Compound	Symmetry	Case	Method	Remark	Result
zincblende aluminum arsenide	F-43m	O incorporated on the As sublattice neighboring an Al vacancy, lowest formation energy configuration for each q	DFT-HSE06	not checked against measurements	CTL (-1/-2) referenced to the valence band edge, cell volume changed hydrostatically by -1.5% 1.048 eV; CTL (-1/-2) referenced to the valence band edge, cell volume changed hydrostatically by +1.5% 1.069 eV; ε(-1/-2) − E$_{VBM}$ at +2% (001) biaxial strain, lowest-energy orientation 0.998 eV; defect level E(-1/-2) − E$_{v}$ in the most stable orientation, uniaxially stressed along [110] to -1% strain 1.030 eV; defect level E(-1/-2) − E$_{v}$ in the most stable orientation, uniaxially stressed along [110] to +1% strain 1.043 eV
alpha-cristobalite SiO$_{2}$ (101) surface carrying 4.9 × 10¹⁴ single silanols/cm²	-	band of the O-H stretch of hydrogen-bonded OH bonded to Si (the lower in wavenumber of 2 such; one mode per cell) at the reacting site after the step Si-O-H* + HfCl4 → Si-O-HfCl3* + HCl (earlier: SiCl4 binds at O-H and loses Cl as HCl, then H2O replaces the grafted group's Cl with OH, releasing HCl (three times)), cell covering 1.6 square nanometres	r²SCAN+rVV10	such values missed their lab check in r2SCAN+rVV10; the product may have lower forms	harmonic normal-mode frequency 3368 cm⁻¹; harmonic vibrational frequency upon H-to-D isotopic substitution 2455 cm⁻¹
C (carbon)	Fd-3m	substitutional S neighboring a C vacancy, charge -1, spin 1/2, about D3d symmetry, nucleus: C with 4 C at 1.54 to 1.56 Å, 4.42 Å from the atom with the most spin, mean of 6 alike	r²SCAN on HSE06 geometries	-	local spin population from Voronoi analysis 0.009 electrons
zinc-blende GaP	F-43m	Zn on Ga's site next to a vacancy of P, charge +1, spin 1/2, about C3v symmetry, nucleus: P with 4 Ga at 2.32 to 2.39 Å, 2.32 Å from the atom with the most spin, mean of 6 alike	DD-PBE0 on HSE06 geometries	this charge is never the stable one	local spin population from Voronoi analysis 0.014 electrons
zinc-blende ZnS(110), with one H2S for each top Zn, a third of them split into SH and H	-	recoil ejection of Zn(SH) from the surface, kick along the outward normal to the group Zn(SH) as a whole, which has 3 Zn-S bonds to the surface and whose Zn lies 2.71 Å below the highest atom, 1.22 nm² cell at 0 K, one trajectory after a recoil of 10.83 eV	r²SCAN molecular dynamics	-	magnetisation integrated within the Zn(SH) group's atomic spheres at t = 275.52 fs 0.38 Bohr magnetons
InN (space group P6_3mc) doped with 8.9×10²⁰ cm⁻³ of O replacing 2.78% of the N atoms	-	neutral dopants on a regular lattice, r2SCAN cell of the dopant-free crystal, SOC off	HSE06 on r²SCAN geometries	this method missed its lab check	absorption-edge blueshift of the pristine host in the rigid-band approximation (RBA) at equivalent electron doping 1.732 eV; optical effective mass for the same electron doping modeled by a rigid Fermi-level shift in the undoped host 0.383 m₀; unscreened Drude plasma frequency of the pure host with equivalent rigid-band electron doping 1.79 eV
Si$_{3}$Ge in the P-4m2 structure with 1.04% substitution of Si by P (dopant density 3.8×10²⁰ cm⁻³)	-	ordered alloy, periodic array of neutral dopants, site next to 4 Si, undoped r2SCAN lattice, site symmetry -42m, no SOC	LAK on r²SCAN geometries	the same calculation in HSE06 missed its lab check; another form is close in energy, and other methods may prefer it	calculated shift in band-gap energy when the undoped host is given as many electrons, balanced by a uniform positive background charge 0.003 eV
amorphous oxide with a metal composition of In:Ga:Zn = 10:1:1	-	O atom (bonded to 3 In and 1 Ga; to 2 In and 1 Ga without the defect; 2.65 Å from the defect) at interstitial H (charge -1; as H on metal; nearest metals In at 1.9 Å, In at 2.2 Å, Ga at 2.9 Å, Zn at 2.9 Å and In at 3.1 Å)	DFT-r2SCAN	not checked against measurements; a learned potential made the glass; usually not the lowest form at this charge; without the cell's charged background, about 0.2 eV higher per unit of positive charge; with the core hole its sign may differ	initial-state contribution to the O 1s binding energy shift from the average over O atoms in the defect-free film 0.18 eV; defect-induced initial-state shift in the O 1s binding energy of the same atom 0.07 eV
added sulfur atom in amorphous TiN	-	single cell, most stable site, Ti neighbors at 2.43, 2.46, 2.47, 2.48, 2.52, 2.59 Å, ZPE not included	DFT-r2SCAN	not checked against measurements; a site's energy may be too low, if the glass itself settled; a most stable site has a host atom moved to another place, and a lower one may have been missed; a learned potential made the glass	solution energy per atom at the most stable site relative to triplet S$_{2}$ gas -2.82 eV
gas-phase dissociation Cr(CO)5(SMe2)⁺ → Cr(CO)4(SMe2) + CO⁺	-	-	ωB97M-V//ωB97X-D3(BJ)	not checked against measurements; far from the other functionals; the double hybrid and the other functionals disagree	0 K dissociation energy 8.81 eV
aqueous conversion of [Zr(C6H5O3)(OH)3(H2O)] (distorted octahedral, singlet, ligand bound by 1 carbonyl O and 1 phenolic O) to [Zr(C6H5O3)(OH)3] (trigonal bipyramidal, singlet, ligand bound by 1 carbonyl O and 1 phenolic O)	-	balanced by liquid water; ligand, in any protonation state: maltolate	PBE0-D3(BJ)/SMD//B3LYP-D4 with no outer waters	not checked against measurements	standard Gibbs free energy change at 25 °C 7.4 kJ mol⁻¹
Mo (molybdenum)	Im-3m	(100) cleavage through a layer of interstitial C, 2.52 C atoms/nm² (1 per 4 primitive surface cells), charge-neutral supercell, cleaved between atomic layers 1.58 Å apart	PBEsol on rescaled r²SCAN geometries	not checked against measurements; may be of another magnetic state	change in rigid work of separation per C atom relative to the pure crystal -1.65 eV; ideal cleavage strength (rigid separation, estimated at the opening where the r2SCAN stress peaks) 40.3 GPa; estimated change in peak cohesive stress (σ$_{max}$ − σ$_{max}$,pure)/σ$_{max}$,pure at the r2SCAN peak-traction opening -4.5 %